Computed values

Calculations on electrons in HfZrTiNi2Pd2As4 (Pm) with HSE06 + SOC yield a Seebeck coefficient at 600 K and a carrier concentration of 1e+18 cm⁻³ of -4 μV K⁻¹, a Seebeck coefficient at 600 K and a carrier concentration of 1e+19 cm⁻³ of -5 μV K⁻¹, a Seebeck coefficient at 600 K and a carrier concentration of 1e+20 cm⁻³ of -16 μV K⁻¹ and a Seebeck coefficient at 600 K and a carrier concentration of 1e+21 cm⁻³ of -60 μV K⁻¹.
Calculations on Ba2GeAs2 (No. 14) with HSE06 + SOC yield an intrinsic thermopower along the most conductive direction at 600 K of -512 μV K⁻¹, an intrinsic thermopower along the most conductive direction at 900 K of -340 μV K⁻¹, an intrinsic Seebeck coefficient along the second most conductive axis at 600 K of -614 μV K⁻¹, an intrinsic Seebeck coefficient along the second most conductive axis at 900 K of -518 μV K⁻¹, a Seebeck coeff. (intrinsic, 3rd most conductive direction, 600 K) of 660 μV K⁻¹ and a Seebeck coeff. (intrinsic, 3rd most conductive direction, 900 K) of 445 μV K⁻¹.